Calculated properties

Calculations on Cr2SnBi4 (P21/m) with r²SCAN+rVV10 yield a volume of 28.3 Å³/atom.